Simulation summary

r²SCAN+rVV10 gives a single V adatom on Al(100) a minimum adatom–Al distance in the ground-state adsorption geometry of 2.65 Å, an adsorption height at the most stable site, measured from the clean surface's topmost atom of 1.64 Å and an adatom local spin magnetic moment, magnitude, by Hirshfeld analysis at the energetically most favorable site of 3.25 μ_B.
HSE06 predicts that substitutional zinc (Zn_Al) near the interface in an amorphous Al2O3-on-InGaZn4O7 stack, both layers amorphous (5.1 Å into the amorphous Al2O3 from interface 2, at a site bonded to 5 O, Fermi level at the VBM of amorphous InGaZn4O7, against hcp Zn and fcc Al) (remark: one site in one model; a hybrid's energy for a metal is a doubtful reference; not checked against measurements) has a formation energy, charge state 0 of 5.86 eV and a formation energy, charge state -1 of 6.91 eV.
r²SCAN+rVV10//rev-vdW-DF2 gives the reaction AlHI2* → AlHI* + I* on Al-terminated Ni2Al3(10-11) (remark: the same calculation in rev-vdW-DF2 missed its lab check) a forward barrier Ea,fwd, referenced to the adsorbed reactant of 0.21 eV and an apparent activation barrier, referenced to the gas-phase reactant of -2.61 eV.
r²SCAN on HSE06 geometries gives a C atom occupying a Si lattice site neighboring a S atom occupying an O lattice site in α-quartz silica [P3221] (charge -1, spin 1/2, about C1 symmetry, nucleus: Si with 4 O at 1.60 to 1.62 Å, 2.71 Å from the atom with the most spin) (remark: a lower, rearranged state exists; the isotropic part lacks core polarization) an isotropic hyperfine interaction with the ²⁹Si nucleus of -8.52 MHz and an anisotropic ²⁹Si hyperfine constant b (A∥ = a + 2b) of -1.92 MHz.
r²SCAN gives an O atom (bonded to 2 In and 1 Ga; 2.98 Å from the defect) at interstitial H (charge +1; as a hydroxyl; nearest metals Ga at 2.5 Å, In at 2.5 Å, In at 2.6 Å, In at 2.6 Å and In at 3.1 Å) in a-In-Ga-O (cation ratio In:Ga = 3:1) (remark: such values missed their lab check; a learned potential made the glass) a C_Q (e²qQ/h) of ¹⁷O of 5.48 MHz and an electric field gradient asymmetry parameter of 0.65.
r²SCAN+rVV10//rev-vdW-DF2 gives the N2O* → N2* + O* step on ruthenium(0001) carrying 1.9 preadsorbed 1,3-cyclohexadiene (chd) molecules per nm² (1.59 nm² cell, chd: 1,3-cyclohexadiene) (remark: not checked against measurements) a surface reaction energy ΔE, each adsorbate in its own cell of -2.56 eV.
r²SCAN predicts that Zn at the coincidence interface of Mo(110) with β-Si3N4(0001) (one solute atom per 1.05 nm², matched at 15:2 surface cells, rotated by 19.5°, Si3N4 strained by 3.6% and 1.5%) (remark: this method missed its lab check; an idealized interface, with no sites tried inside the Si3N4; the fracture surfaces are metastable; the parted face has a broken bond, near which the guest sits; includes a transfer of charge that parted faces wouldn't have) has a solute-induced change in the work of separation per solute atom in the Rice-Wang model, solute on the Si3N4 side after fracture (negative = embrittling) of -1.59 eV and a W_sep(segregated) − W_sep(clean) per unit area, solute on the Si3N4 fracture surface of -0.24 J/m2.
r²SCAN+rVV10 gives the reaction CH3* → CH2* + H* (decomposition of an adsorbed fragment; the group's H moves to a surface Ge atom that is three or more bonds from its site) at the two atoms of one dimer (Ge-CH3 and Ge-H) on otherwise adsorbate-free Ge(001)-(2×1) (cell cross-section 2.56 nm² parallel to the surface) (remark: this method missed its lab check on barriers; a lower path may exist; may be too high, as neighbouring dimers tilt alike at a saddle) an Ea of 2.93 eV.